First-principles data

With MACE-MPA-0 (machine-learned potential), we obtain for ordered K₂Na₂OI₀.₅Cl₁.₅ in Amm2, orthorhombic (remark: doubtful: the cell and its end members may not have kept one structure) an energy of mixing from K2Na2OI2 and K2Na2OCl2 in the I4/mmm structure of 7.857 meV/atom.
Calculations on ordered K₂Na₂OI₁.₅Cl₀.₅ in Amm2, orthorhombic with DFT-LDA (remark: doubtful: it includes the strain energy of another functional's geometry) yield an energy of mixing from K2Na2OI2 and K2Na2OCl2 in the I4/mmm structure of 10.47 meV/atom.